DFT (PBEsol) predicts that WNb3CN3(11-20) (P3m1) (d_slab = 4.4 Å) has a DOS near E_F (about ±0.2 eV) of 0.811 states/eV per atom.

DFT (r2SCAN) predicts that Al2Ga2NP3 (P1) has a lattice parameter a of 3.663 Å, a b of 6.368 Å and a length of lattice vector c of 6.371 Å.

DFT (PBEsol) gives the Te_Sb defect in magnesium gold antimonide (MgAuSb) (I-4m2) ((001)-oriented, in-plane biaxial strain of -2%, 1 of 8 sites doped) a lattice parameter a of 4.470 Å, a length of lattice vector c of 6.692 Å, an average nearest-neighbor distance at the 4-coordinate dopant site of 2.873 Å and a relative variation of the volume per atom of 1.087 %.

DFT (PBEsol) gives Hf2TaRu intermetallic (P4/mmm) an average volume per atom of 17.9 Å^3/atom.

DFT (PBEsol) predicts that a thin (100)-oriented layer of SrTeO4 (~8 Å thick) has a conduction band minimum below the vacuum level of 5.10 eV.

DFT (r2SCAN) predicts that IrCs4SO3 (Cm) (remark: doubtful: the cell and its end members may not have kept one structure) has an enthalpy of mixing ΔH_mix from the C2/m end members Cs4IrO4 and Cs4IrS4 of 25.50 meV per atom.

Measurements on InAgSe2 (I-42d) find a band gap of 1.18 eV. PBEsol+D3 gives orthorhombic InAgSe2 (remark: doubtful: the gap is so narrow that the bands may be crossed or inverted) a theoretical E_g (direct) of 0.021 eV.

hybrid DFT (HSE06) predicts that a thin (110)-oriented layer of ScPd intermetallic (about 9 Å thick, with yttrium in place of the outermost scandium) has a theoretical band-gap energy of 0.00 eV.

r²SCAN+rVV10 gives the (110) surface of Ti2TaSn intermetallic (P4/mmm) (d_slab = 9.6 Å) a DOS near E_F (about ±0.2 eV) of 1.048 states/eV per atom.

hybrid DFT (HSE06) predicts that CuTlPSe3 (P21/c) (remark: doubtful: it relaxed to a cell whose proportions differ from the given one's by over 8%) has a theoretical max. energy gap near E_F of 2.991 eV and a theoretical HOMO-LUMO gap of 2.991 eV.

DFT (PBEsol) gives KSr2RuO5 (Immm) (remark: not the ground state) a bulk modulus K of 88 GPa.

DFT-LDA predicts that the (101) surface of NiAu4Ag intermetallic (P4/mmm) (d_slab = 11.1 Å) (remark: doubtful: it includes the strain energy of another functional's geometry) has a surface formation energy of 1.97 J/m².

PBEsol+DMFT predicts that the Co_Ni defect (next to 11 Ni and 1 P) in nickel phosphide (Ni8P) (I4/mmm) (substituted fraction x = 1/24) has a maximum long-time d-shell magnetic moment in the paramagnetic phase of 0.966 μB and a maximum instantaneous local moment of a d shell of 1.617 μB.

HISS predicts that the (10-11) surface of BaCa2P2 (P-3m1) (3.6 Å film) has a theoretical band-gap energy of 1.99 eV.

rev-vdW-DF2 gives a 2D form of BiSb3S2Te4 (Pm) (2-layer slab) (remark: doubtful) a conduction band minimum below the vacuum level of 4.56 eV.

Experimentally, In0.5Al0.5N (alloy, wurtzite, P63mc) has an optical gap of 2.56 eV (film, sputtered on sapphire, degenerate n-type 10^20-10^21 cm-3, Burstein-Moss shifted). HSEsol gives ordered In0.5Al0.5N(010) (Pna21) (d_slab = 16.6 Å) a theoretical band-gap energy of 2.51 eV.